Simulation summary

1. β-ZrF4(100) with one additional formula unit of ZrF4, reaction Zr* + 4 F* → ZrF4(g) at the added Zr atom (originally bonded to 6 F), cell area 1.54 nm²: HSE06-D3(BJ)//r²SCAN+rVV10 (remark: not checked against measurements) energy required for desorption of the etch product 1.63 eV
2. β-ZrF4 (100) surface, reaction Zr(CF3COO)* + 3 F* → Zr vacancy + ZrF3(CF3COO)(g) at a top Zr atom (originally bonded to 6 F), cell area 1.54 nm²: RPBE//r²SCAN+rVV10 (remark: not checked against measurements) energy required for desorption of the etch product 0.65 eV
3. (01-12) facet of InF3, reaction InI2* + F* → In vacancy + InFI2(g) at a top In atom (originally bonded to 6 F), cell area 1.17 nm²: HSE06-D3(BJ)//r²SCAN+rVV10 (remark: not checked against measurements; a state may be metastable) energy required for desorption of the etch product 3.66 eV
4. (111) facet of SrF2, reaction Sr(acnac)* + F* → Sr vacancy + SrF(acnac)(g) (acnac = 4-iminopent-2-en-2-olate) at a top Sr atom (originally bonded to 7 F), cell area 1.29 nm²: ωB97M-V//r²SCAN+rVV10 (remark: not checked against measurements) energy required for desorption of the etch product 5.92 eV
5. alpha-AlF3(11-20), reaction Al(hfac)* + 2 F* → Al vacancy + AlF2(hfac)(g) at a top Al atom (originally bonded to 5 F), cell area 1.39 nm²: ωB97M-V//r²SCAN+rVV10 (remark: not checked against measurements) energy required for desorption of the etch product 4.44 eV
6. bare α-Al2O3(0001), reaction Al(acnac)3* + 3 H* (on O) → Al vacancy holding 3 H + Al(acnac)3(g) (acnac = 4-iminopent-2-en-2-olate) at a top Al atom (originally bonded to 3 O), 1.37 nm² cell: rev-vdW-DF2//r²SCAN+rVV10 (remark: not checked against measurements; a state may be metastable; crowded by its periodic images) energy required for desorption of the etch product 4.73 eV
7. (10-14) facet of MgCl2, reaction Mg(CH3)2* → Mg vacancy + Mg(CH3)2(g) at a top Mg atom (originally bonded to 5 Cl), cell area 1.56 nm²: rev-vdW-DF2//r²SCAN+rVV10 (remark: not checked against measurements) energy required for desorption of the etch product 1.95 eV
8. fluorinated m-ZrO2(-111) with 18.0 F/nm², reaction ZrI2* + 2 F* → Zr vacancy + ZrF2I2(g) at a top Zr atom (originally bonded to already come out onto the surface, 6.4 Å from its site, and has 6 F), on a reconstructed surface, cell area 1.33 nm²: rev-vdW-DF2//r²SCAN+rVV10 (remark: not checked against measurements; a state may be metastable; the surface has many rebuilt forms, and lower ones may exist; the surface is metastable, as it has a lower form) energy required for desorption of the etch product 1.94 eV
9. Cl-terminated m-HfO2(-111) (9.2 Cl nm⁻²), reaction Hf(acac)2* + 2 Cl* → Hf vacancy + HfCl2(acac)2(g) at a top Hf atom (originally bonded to 4 O and 3 Cl), cell area 1.31 nm²: ωB97M-V//r²SCAN+rVV10 (remark: not checked against measurements; includes the strain of a crowded layer; may include a rearrangement of the surface) energy required for desorption of the etch product 2.32 eV
10. NiCl2(10-14), reaction Ni(CNCH3)* + 2 Cl* → Ni vacancy + NiCl2(CNCH3)(g) at a top Ni atom (originally bonded to 5 Cl), 1.44 nm² cell: ωB97M-V//r²SCAN+rVV10 (remark: not checked against measurements; another spin state is close in energy) energy required for desorption of the etch product 3.34 eV
11. β-PbF2 (111) surface, reaction Pb(CH3)* + F* → Pb vacancy + PbF(CH3)(g) at a top Pb atom (originally bonded to 7 F), cell area 1.35 nm²: rev-vdW-DF2//r²SCAN+rVV10 (remark: not checked against measurements; the vacancy's form may be peculiar to r2SCAN+rVV10) energy required for desorption of the etch product 1.81 eV
12. six-coordinated surface site of ScF3(100), reaction ScCl* + 2 F* → Sc vacancy + ScF2Cl(g) at a top Sc atom (originally bonded to 6 F), cell area 1.62 nm²: HSE06-D3(BJ)//r²SCAN+rVV10 (remark: not checked against measurements; includes a rearrangement of the surface; the vacancy's form may be peculiar to r2SCAN+rVV10) energy required for desorption of the etch product 5.09 eV
13. (110) ZnF2 with one additional ZnF2 unit, reaction Zn(CH3)2* → Zn(CH3)2(g) at the added Zn atom (originally bonded to 5 F), cell area 1.65 nm²: rev-vdW-DF2//r²SCAN+rVV10 (remark: not checked against measurements; a state may be metastable) energy required for desorption of the etch product 0.63 eV
14. (0001) facet of LaF3, reaction LaH2* + F* → La vacancy + LaH2F(g) at a top La atom (originally bonded to 9 F), cell area 1.33 nm²: rev-vdW-DF2//r²SCAN+rVV10 (remark: not checked against measurements) energy required for desorption of the etch product 5.82 eV
15. (001) facet of SnF4, reaction Sn(py)2* + 4 F* → Sn vacancy + SnF4(py)2(g) (py = pyridine) at a top Sn atom (originally bonded to 6 F), cell area 1.65 nm²: rev-vdW-DF2//r²SCAN+rVV10 (remark: not checked against measurements; a state may be metastable) energy required for desorption of the etch product 3.50 eV
16. Ru(0001) with a single adatom, reaction Ru(acac)3* → Ru(acac)3(g) at the added Ru atom (originally bonded to 3 Ru), cell area 1.57 nm²: r²SCAN+rVV10 (remark: not checked against measurements; crowded by its periodic images; its electronic state is in doubt) energy required for desorption of the etch product 4.42 eV
17. (110) facet of CuI, reaction Cu(TMEDA)* + I* → Cu vacancy + CuI(TMEDA)(g) (TMEDA = tetramethylethylenediamine) at a top Cu atom (originally bonded to 3 I), cell area 1.52 nm²: ωB97M-V//r²SCAN+rVV10 (remark: not checked against measurements; includes a rearrangement of the surface; the vacancy's form may be peculiar to r2SCAN+rVV10) energy required for desorption of the etch product 3.05 eV
18. (100) facet of HfF4, reaction Hf(PEt3)* + 4 F* → Hf vacancy + HfF4(PEt3)(g) at a top Hf atom (originally bonded to 6 F), cell area 1.52 nm²: RPBE//r²SCAN+rVV10 (remark: not checked against measurements) energy required for desorption of the etch product 0.70 eV
19. clean wurtzite ZnO(10-10) surface, reaction ZnCl2(N2H4)2* + 2 H* (on O) → Zn vacancy holding 2 H + ZnCl2(N2H4)2(g) at a top Zn atom (originally bonded to 3 O), cell area 1.34 nm²: ωB97M-V//r²SCAN+rVV10 (remark: not checked against measurements; a state may be metastable; the last uptake includes an O atom's return to its site) energy required for desorption of the etch product 3.61 eV
20. six-coordinated surface site of GaF3(01-12), reaction Ga* + 3 F* → Ga vacancy + GaF3(g) at a top Ga atom (originally bonded to 6 F), cell area 2.01 nm²: ωB97M-V//r²SCAN+rVV10 (remark: not checked against measurements) energy required for desorption of the etch product 4.39 eV
21. (110) facet of MgF2, reaction Mg(CH3)* + F* → Mg vacancy + MgF(CH3)(g) at a top Mg atom (originally bonded to 5 F), cell area 1.58 nm²: HSE06-D3(BJ)//r²SCAN+rVV10 (remark: not checked against measurements; a state may be metastable) energy required for desorption of the etch product 4.45 eV
22. (10-10) facet of LaCl3, reaction La(acac)3* → La vacancy + La(acac)3(g) at a top La atom (originally bonded to 8 Cl), cell area 1.96 nm²: rev-vdW-DF2//r²SCAN+rVV10 (remark: not checked against measurements) energy required for desorption of the etch product 3.88 eV
23. F-terminated β-Ga2O3(010) (11.6 F/nm²), reaction Ga(OCH3)3* → Ga vacancy + Ga(OCH3)3(g) at a top Ga atom (originally bonded to 3 F and 2 O), cell area 1.37 nm²: r²SCAN+rVV10 (remark: not checked against measurements; a state may be metastable; the surface is metastable, as it has a lower form) energy required for desorption of the etch product 5.91 eV
24. δ-ZnCl2(100), reaction Zn(HCOO)* + Cl* → Zn vacancy + ZnCl(HCOO)(g) at a top Zn atom (originally bonded to 4 Cl), 1.82 nm² cell: rev-vdW-DF2//r²SCAN+rVV10 (remark: not checked against measurements) energy required for desorption of the etch product 2.49 eV